Calculated properties

clean (110) facet of W, reaction MoCp2H2 → MoH(C5H5)2* + H* (MoCp2H2 = bis(cyclopentadienyl)dihydridomolybdenum) at a full inhibitor layer of acetylacetone (enol) (bound by Hacac → C5H7O2* + ½ H2; 2.7 per nm²), less one molecule per cell,, surface cell area 1.48 nm² by r²SCAN+rVV10 (remark: an unconfirmed saddle) → Bader charge of the reacting W atom at the transition state 0.32 e, Bader charge of the reacting Mo atom at the transition state 0.90 e, Bader charge of the reacting H atom at the transition state -0.42 e